First-principles data

compound; method; mean atomic spin moment of iridium including its induced spin density [μ_B]
double perovskite IrPr2NaO6; DFT (r2SCAN); 2